Formula & Space group & Functional & Result \\
\hline
Mn-Au-Sn compound MnAu6Sn & C2/m & r2SCAN meta-GGA & magnetic polarization J 0.36 T; spin polarisation at the Fermi level 1 % \\
Yb(NH2)2 & I41/amd & r2SCAN meta-GGA & intensity reflection coefficient at 450 nm 7 %; intensity reflection coefficient at 550 nm 11 %; intensity reflection coefficient at 633 nm 12 %; intensity reflection coefficient at 650 nm 12 % \\
La3O3S & R-3 & HSE06 hybrid DFT & calculated smallest direct gap 1.05 eV; calculated Eg (with SOC) 0.89 eV \\
Na3P11 (sodium phosphide) & Pbcn & r2SCAN meta-GGA & conduction-band effective mass along c 1.8 m₀; electron effective mass me* along the b direction 1.9 m₀; electron m* (∥ a) 2.5 m₀ \\